rev-vdW-DF2 predicts that AuAsF4 (Cmmm) has a volume of 17 Å³ per atom.
rVV10 predicts that alpha-CoI₂ (P3̄m1) (remark: not the ground state) has a volume of 31 Å³ per atom.